First-principles data

Calculations on the B impurity in a Σ3(110) twist boundary of BCC Mo (interstitial, 1.19 solute atoms per nm²) with r2SCAN yield a nearest-neighbour B–Mo spacing (minimum) of 2.08 Å, a Bader charge on the boron solute of -1.12 e and a normal expansion relative to the clean grain boundary of 0.07 Å.